Calculated properties

When the reaction Si-N + H2 → Si-H + H-N of one molecule with one Si-N bond in Si46N32C26H28 model of a-SiCN:H at 21 at% H (at one 1.94 Å bond picked for a low transition state, with the attacked Si bonded to 2 N and 2 C, and the leaving N to 3 Si at angles of 103° and 144° to the bond) is calculated with rev-vdW-DF2 on r2SCAN+rVV10 geometries (remark: the same calculation in r2SCAN+rVV10 missed its lab check on reaction energies; the glass is a bond-switching model; this glass's gap and easiest reactions may be those of defects), the E(product) − E(empty glass) − E(free molecule) is -0.25 eV.
When H_i defect in amorphous In-Hf-Zn oxide, cation ratio In:Hf:Zn = 3:1:2 (145-atom sample no. 5) is calculated with HSE06 (relaxed in HSE06) + transition-state theory with r2SCAN prefactors (remark: a learned potential made the glass; the activation energy is too high, to judge by measurements on In-Ga-Zn oxides), the Ea(D) of the defect (q = +1, 100–400 °C) is 1.22 eV and the log10 of the diffusion pre-exponential factor D0 in cm²/s, charge state +1, 100 to 400 °C is -1.9.
When the bimolecular gas-phase exchange PtCl2(CO)2 + GeH4 → PtHCl(CO)2 + GeH3Cl is calculated with ωB97X-D3(BJ), the relative entropy ΔS of the singlet TS in step 2 of 2 at 298 K and 1 bar (separated reactants as zero) is -129.5 J/(mol K) and the zero-point energy contribution to the transition-state enthalpy relative to the separated reactants (singlet pathway, step 2 of 2) is 3.3 kJ mol⁻¹.
When an O atom (neighbours Ga at 1.81 Å (which has 4 O), Ga at 1.83 Å (4 O), Zn at 1.99 Å (4 O)) in amorphous Ga-Zn-O with Ga:Zn = 1:2 (defect-free, quenched sample 1, 1 eV broadening, energy scale calibrated to ZnO's measured peak) is calculated with r2SCAN with a full core hole (remark: not checked against measurements; a learned potential made the glass), the peak absorption cross section at the oxygen K edge (1st peak out of 4) is 1.21 Mb, the O K-edge absorption cross section at the 2nd of 4 peaks is 0.96 Mb, the O K-edge XAS peak height (absolute cross section, 3rd of 4 peaks) is 0.34 Mb and the σ_abs at the 4th of 4 O K-edge maxima is 0.38 Mb.